- Al2SeS2 (space group C2/m, monoclinic): r2SCAN+rVV10 volume 21 Å³ per atom